At the MEAM (force field) level, Mn7CrCo [Fmm2] (remark: doubtful: the cell and its end members may not have kept one structure) shows a mixing energy relative to Mn8Co and Cr8Co in the I4/mmm structure of -11.82 meV per atom.

According to MACE-MPA-0 (machine-learned potential), Mn2Cr6Co [Immm] (remark: doubtful: the cell and its end members may not have kept one structure) has a mixing energy relative to Mn8Co and Cr8Co in the I4/mmm structure of 40.92 meV per atom.